## Ag8Ga7MoS12Te4 (P1)
HSE results
calculated band gap Eg: 1.04 eV

## Na3LiCd4Al4P8 (P1), start: r²SCAN
GW (G₀W₀@r²SCAN) results
calculated band gap Eg: 2.50 eV